First-principles data

Formula; Method; Remark; Result
amorphous 25Al2O3·50SiO2·25CaO; r2SCAN+rVV10; "a learned potential made the glass; this method failed its lab check; its conductivities tend to be low"; κ_AF at 600 K 1.14 W m-1 K-1
a-Ge27Sb18Te55; r2SCAN+rVV10; "a learned potential made the glass; this method failed its lab check; its conductivities tend to be low"; κ_AF at 600 K 0.158 W m-1 K-1
amorphous 21.2Nb2O5·8.5SiO2·70.3TeO2; r2SCAN+rVV10; "a learned potential made the glass; this method failed its lab check; its conductivities tend to be low"; κ_AF at 600 K 0.673 W m-1 K-1
amorphous Hf49Zr29Al22 oxide; r2SCAN+rVV10; "a learned potential made the glass; this method failed its lab check; its conductivities tend to be low"; κ_AF at 600 K 1.05 W m-1 K-1
a-Zr0.53Hf0.4La0.07O0.786N0.786; r2SCAN+rVV10; "a learned potential made the glass; this method failed its lab check; its conductivities tend to be low"; κ_AF at 600 K 1.00 W m-1 K-1
amorphous 41.4HfO2·40.2TiO2·18.3Sc2O3; r2SCAN+rVV10; "a learned potential made the glass; this method failed its lab check; its conductivities tend to be low"; "κ_AF at 100 K 0.439 W m-1 K-1; κ_AF at 150 K 0.648 W m-1 K-1; κ_AF at 200 K 0.805 W m-1 K-1; κ_AF at 250 K 0.918 W m-1 K-1; κ_AF at 400 K 1.10 W m-1 K-1; κ_AF at 500 K 1.16 W m-1 K-1"
a-Si29As38Se33; r2SCAN+rVV10; "a learned potential made the glass; this method failed its lab check; its conductivities tend to be low"; "κ_AF at 100 K 0.144 W m-1 K-1; κ_AF at 150 K 0.157 W m-1 K-1; κ_AF at 200 K 0.163 W m-1 K-1; κ_AF at 250 K 0.167 W m-1 K-1; κ_AF at 400 K 0.172 W m-1 K-1; κ_AF at 500 K 0.173 W m-1 K-1"
amorphous Ge33Se37S30; r2SCAN+rVV10; "a learned potential made the glass; this method failed its lab check; its conductivities tend to be low"; κ_AF at 600 K 0.169 W m-1 K-1
amorphous 39.1Al2O3·37.7HfO2·17.4SiO2·5.8Y2O3; r2SCAN+rVV10; "a learned potential made the glass; this method failed its lab check; its conductivities tend to be low"; κ_AF at 600 K 1.16 W m-1 K-1
amorphous 70.1SiO2·29.9Al2O3; r2SCAN+rVV10; "a learned potential made the glass; this method failed its lab check; its conductivities tend to be low"; "κ_AF at 100 K 0.453 W m-1 K-1; κ_AF at 150 K 0.658 W m-1 K-1; κ_AF at 200 K 0.807 W m-1 K-1; κ_AF at 250 K 0.916 W m-1 K-1; κ_AF at 400 K 1.11 W m-1 K-1; κ_AF at 500 K 1.17 W m-1 K-1"
amorphous 88.3HfO2·8.4Al2O3·3.4La2O3; r2SCAN+rVV10; "a learned potential made the glass; this method failed its lab check; its conductivities tend to be low"; "κ_AF at 100 K 0.395 W m-1 K-1; κ_AF at 150 K 0.549 W m-1 K-1; κ_AF at 200 K 0.668 W m-1 K-1; κ_AF at 250 K 0.757 W m-1 K-1; κ_AF at 400 K 0.903 W m-1 K-1; κ_AF at 500 K 0.949 W m-1 K-1"
amorphous C74H19B7 at 2.886 g/cm³; r2SCAN+rVV10; "a learned potential made the glass; the glass is under strong stress; this method failed its lab check; its conductivities tend to be low"; κ_AF at 600 K 3.22 W m-1 K-1
amorphous 58Nb2O5·42La2O3; r2SCAN+rVV10; "a learned potential made the glass; this method failed its lab check; its conductivities tend to be low"; "κ_AF at 100 K 0.373 W m-1 K-1; κ_AF at 150 K 0.491 W m-1 K-1; κ_AF at 200 K 0.574 W m-1 K-1; κ_AF at 250 K 0.634 W m-1 K-1; κ_AF at 400 K 0.731 W m-1 K-1; κ_AF at 500 K 0.762 W m-1 K-1"
a-Ga13Ge7Sb50S30; r2SCAN+rVV10; "a learned potential made the glass; the alloy has partly unmixed; this method failed its lab check; its conductivities tend to be low"; "κ_AF at 100 K 0.155 W m-1 K-1; κ_AF at 150 K 0.166 W m-1 K-1; κ_AF at 200 K 0.171 W m-1 K-1; κ_AF at 250 K 0.173 W m-1 K-1; κ_AF at 400 K 0.177 W m-1 K-1; κ_AF at 500 K 0.177 W m-1 K-1"
a-Si16C48N22H14 (at.%, 2.307 g/cm3); r2SCAN+rVV10; "a learned potential made the glass; this method failed its lab check; its conductivities tend to be low"; "κ_AF at 100 K 0.404 W m-1 K-1; κ_AF at 150 K 0.647 W m-1 K-1; κ_AF at 200 K 0.851 W m-1 K-1; κ_AF at 250 K 1.02 W m-1 K-1; κ_AF at 400 K 1.34 W m-1 K-1; κ_AF at 500 K 1.46 W m-1 K-1"
amorphous 69.1In2O3-14.1SnO2-16.7ZnO (mol%); r2SCAN+rVV10; "a learned potential made the glass; this method failed its lab check; its conductivities tend to be low"; "κ_AF at 100 K 0.453 W m-1 K-1; κ_AF at 150 K 0.595 W m-1 K-1; κ_AF at 200 K 0.693 W m-1 K-1; κ_AF at 250 K 0.759 W m-1 K-1; κ_AF at 400 K 0.858 W m-1 K-1; κ_AF at 500 K 0.887 W m-1 K-1"